Simulation summary

At the r2SCAN meta-GGA level, La₆Al₂NO in Fm3̄m shows a ΔH_f of -1.22 eV/atom.
When HfBr4 (Pa-3) is measured, the formation enthalpy is -767.3 kJ/mol (298.15 K). According to DFT-LDA, HfBr₄ in P2/c (remark: doubtful: it includes the strain energy of another functional's geometry) has a ΔH_f of -1.72 eV/atom.
According to r2SCAN meta-GGA, Mg₃Ir₂Cu in Cmmm has a ΔH_f of -0.29 eV/atom.
At the r²SCAN+D3(BJ)-ATM level, Ge₂SnS₂Se₄ in P3m1 shows a ΔH_f of -0.28 eV/atom.
At the DFT (PBEsol) level, TiNbRu₄Al₂ in Pmm2 shows a ΔH_f of -0.39 eV/atom.
At the DFT (PBEsol) level, BiSbO₄ in I4₁/a shows a ΔH_f of -1.33 eV/atom.
At the r²SCAN+rVV10 level, Zr₂GeTiO₈ in I4̄ shows a ΔH_f of -3.24 eV/atom.
According to DFT-LDA, YAuOS in R-3m (remark: doubtful: it includes the strain energy of another functional's geometry) has a ΔH_f of -2.02 eV/atom.